| compound | symmetry | method | electrons per atom (filled shells, O 2p) | band centre from the valence band top (filled shells, O 2p) [eV] |
|---|---|---|---|---|
| YBS$_3$O$_{12}$ | C2/c | r²SCAN | 4.8 | -3.15 |